DFT results

gallium vanadate (No. 2) was studied in r²SCAN+U, where its net magnetic moment μ equals 0.00 μB/atom.

Within r²SCAN+rVV10, RaBa11Te4O24 (I41/a) is found to have a net magnetic moment μ of 0.00 μB/atom.